According to GGA-PBEsol, Cs3RbBr4 (Im-3m) (on the lattice of Cs3RbCl4) has a static ε_r of 6.4.